DFT results

Task: estimate the r2SCAN-L result for a (100) film of InPd7 (approximately 8 Å thick, with Cd on the outermost In sites).
Answer: work function 4.88 eV

Task: estimate the DFT (r2SCAN) result for BiLa4NP2 [Cmcm].
Answer: density of states within about 0.4 eV of the Fermi level 0.219 states/eV per atom